DFT results

rhombohedral La2CoRhO6 in No. 148, (11-20) surface plane, slab thickness = 5.6 Å by PBEsol => surface energy per unit area 1.02 J m⁻²
rhombohedral PdTe (palladium monotelluride) in No. 166 by r²SCAN+rVV10 => a 4.003 Å, c 19.57 Å
monoclinic LaGa in No. 15, Pb_Ga, site fraction 1/14 by mBEEF => DOS near E_F (about ±0.4 eV) 0.898 states/eV per atom
tetragonal Rh8Al in No. 139 by HSE06 (remark: doubtful: it includes the strain energy of another functional's geometry) => formation energy from the elements -0.22 eV/atom
orthorhombic CuAl5 in No. 47 by EAM (force field) (remark: without LO-TO splitting) => ω_max(Γ) 372 cm⁻¹
orthorhombic YbCuSb in No. 36, Bi_Sb, site fraction 1/8 by BEEF-vdW (remark: doubtful: it includes the strain energy of another functional's geometry) => substitutional energy 0.51 eV
trigonal MgGeSb2 in No. 156, (11-20) surface plane, slab thickness = 6.6 Å by WC => DOS near E_F (about ±0.2 eV) 0.790 states/eV per atom
monoclinic Ca2N2I in No. 15, (010) surface plane, slab thickness = 8.1 Å by optPBE-vdW => electron affinity (EA) 2.84 eV